ordered Sn0.5Ge0.25Si0.25 (P3m1) / GFN1-xTB (tight binding) / K_0: 56 GPa
AlGa3B2P6 (Pm) / SevenNet-0+D3(BJ) (machine-learned potential) / K_0: 94 GPa
CoNi2Fe (P4/mmm) / EAM (force field) / K_0: 160 GPa
Si5Ge3 (P-43m) / GFN1-xTB (tight binding) / K_0: 79 GPa